First-principles data

CuAl0.25Ga0.75Se2 [I-42d], random alloy
functional: r²SCAN
formation energy: -0.62 eV atom⁻¹

Y0.208In1.792O3 [Ia-3], random alloy
functional: r²SCAN
formation energy: -2.05 eV atom⁻¹

ScTi₂N₃ [Immm, orthorhombic]
functional: r²SCAN
formation energy: -2.01 eV atom⁻¹

KNbH₂Cl₈ [P1̄, triclinic]
functional: r2SCAN+rVV10
formation energy: -1.40 eV atom⁻¹

Mo₀.₀₄₈Pt₀.₉₅₂S₂ [P3̄m1, trigonal], random substitutional alloy
functional: r2SCAN+rVV10
formation energy: -0.44 eV atom⁻¹

Zn₀.₁₁₄Hg₀.₈₈₆Te [F4̄3m, cubic], random substitutional alloy
functional: r2SCAN+rVV10
formation energy: -0.20 eV atom⁻¹

dolomite-type MgSn(BO₃)₂
functional: r²SCAN
formation energy: -2.52 eV atom⁻¹

Ti₂.₂₅Nb₀.₇₅B₄ [Immm, orthorhombic], random substitutional alloy
functional: r²SCAN
formation energy: -0.98 eV atom⁻¹

Zr₅Ge₀.₇₅Pt₂.₂₅ [P6₃/mcm, hexagonal], random substitutional alloy
functional: r²SCAN
formation energy: -0.87 eV atom⁻¹

Rh₀.₂₅Cd₀.₇₅Se [P6₃mc, hexagonal], random substitutional alloy
functional: r2SCAN+rVV10
remark: The cell didn't keep the structure that is given, since its atoms lie 0.40 Å (rms) from their sites, so its values are those of a distorted form; One of its two starts of the spins gave no result, and may have been far lower, so its energies are only upper limits
formation energy: -0.46 eV atom⁻¹

Sc0.5Hf0.5N [Fm-3m], random alloy
functional: r²SCAN
remark: Its Hf was calculated without spin, though such an ion may have a moment. In our three tests the state with spin was the lower, so these values may be a wrong state's
formation energy: -2.11 eV atom⁻¹

Hg₀.₁₃₃Pb₀.₈₆₇Te [Fm3̄m, cubic], random substitutional alloy
functional: r2SCAN+rVV10
formation energy: -0.42 eV atom⁻¹

Hg(PF₆)Br [P1, triclinic]
functional: r2SCAN+rVV10
formation energy: -2.27 eV atom⁻¹

Bi₃TeCl₇ [P3m1, trigonal]
functional: r2SCAN+rVV10
formation energy: -1.04 eV atom⁻¹

SrZnAs0.733Sb0.267F [P4/nmm], random alloy
functional: r²SCAN
formation energy: -2.07 eV atom⁻¹

V₀.₇₅Nb₂.₂₅B₂ [P4/mbm, tetragonal], random substitutional alloy
functional: r²SCAN
formation energy: -0.68 eV atom⁻¹